Computed values

compound & space group & method & calculated lowest direct band-to-band transition energy minus band gap in DD-RSH-CAM [eV] \\
\hline
Rb₂AgTaS₄ & Fddd, #70 & DD-RSH-CAM with spin-orbit coupling & 0.00 \\